| Crystal | Symmetry | Theory | Atomic volume [A^3/atom] |
|---|---|---|---|
| HfTiMoCo | P4mm, #99 | optB88-vdW | 15.8 |